crystal	space group	system	functional	surface energy γ [J/m^2]
Mo3B	Cmcm	(011) surface	r²SCAN	3.0
tetragonal LaRh3P	P4mm	(100) face	r²SCAN	1.7
tetragonal La2InTe	P4/mmm	(102) face	r2SCAN+rVV10	0.8
tetragonal Zr4FePt	I422	(301) face	r²SCAN	1.9
monoclinic Ag2Al2TeS3	C2	(001) face	r²SCAN	0.4
CaMg2As2	P-3m1	(20-21) surface	r²SCAN	0.8
L12 TiRh3	-	(221) face	r²SCAN	2.5
Sr2Ca3Bi4	P21/c	(100) surface	r2SCAN+rVV10	0.7